Simulation summary

Q: What does r2SCAN with HSE06 band edges give for F on O's site in Na4MgTeO6 in C2 (site 4c at 0.24 0.35 0.71, in the growth that favours it most)?
A: The formation energy ΔE_f with the Fermi level at the center of the bandgap is 0.57 eV.

Task: estimate the r2SCAN with HSE06 band edges result for V on Mg's site in Mg2VN3 in Cmc21 (in the growth that favours it most) (remark: further charges may be stable).
Answer: formation energy ΔE_f with the Fermi level at the center of the bandgap 0.38 eV

Q: What does r2SCAN with HSE06 band edges give for the point defect H_i in In8Ba8O19 in Cm (at the allowed chemical potentials that minimize its formation energy)?
A: The formation energy ΔE_f with the Fermi level at the center of the bandgap is 0.14 eV.

Q: What does r2SCAN with HSE06 band edges give for the point defect Hf_Si in SnHfSi2O7 in C2 (at the allowed chemical potentials that minimize its formation energy) (remark: further charges may be stable)?
A: The formation energy ΔE_f with the Fermi level at the center of the bandgap is 1.54 eV.

Q: What does r2SCAN with HSE06 band edges give for Mn on Ga's site in Sr6Y2Ga4O15 in C2 (site 4c at 0.01 0.51 0.23, in the growth that favours it most) (remark: further charges may be stable)?
A: The formation energy ΔE_f with the Fermi level at the center of the bandgap is 1.00 eV.

Task: estimate the r2SCAN with HSE06 band edges result for the point defect Al_Sn in ZnSnF6 (zinc hexafluorostannate) in R-3 (at the allowed chemical potentials that minimize its formation energy) (remark: further charges may be stable).
Answer: formation energy ΔE_f with the Fermi level at the center of the bandgap 0.69 eV

Task: estimate the r2SCAN with HSE06 band edges result for the point defect K_i in ScKO2 in R-3m (at the allowed chemical potentials that minimize its formation energy) (remark: further charges may be stable).
Answer: formation energy ΔE_f with the Fermi level at the center of the bandgap 3.51 eV

Q: What does r2SCAN with HSE06 band edges give for the point defect Nb_W in Y2WO6 (yttrium oxytungstate) in P212121 (at the allowed chemical potentials that minimize its formation energy)?
A: The formation energy ΔE_f with the Fermi level at the center of the bandgap is 0.65 eV.

Task: estimate the r2SCAN with HSE06 band edges result for the point defect La_Ba in Ba2YC2O6F3 in Pbcn (at the allowed chemical potentials that minimize its formation energy).
Answer: formation energy ΔE_f with the Fermi level at the center of the bandgap 0.78 eV

Task: estimate the r2SCAN+rVV10 with HSE06 band edges result for the point defect Mn_Zn in ordered Cd0.5Zn0.5Se in Pmn21 (at the allowed chemical potentials that minimize its formation energy) (remark: further charges may be stable).
Answer: formation energy ΔE_f with the Fermi level at the center of the bandgap 0.04 eV

Q: What does r2SCAN with HSE06 band edges give for the point defect Mn_Zr in reidite (zirconium silicate) (at the allowed chemical potentials that minimize its formation energy)?
A: The formation energy ΔE_f with the Fermi level at the center of the bandgap is 1.46 eV.

Q: What does r2SCAN with HSE06 band edges give for the point defect Ga_i in ordered Ga0.5Al1.5O3 in R-3 (at the allowed chemical potentials that minimize its formation energy)?
A: The formation energy ΔE_f with the Fermi level at the center of the bandgap is 3.96 eV.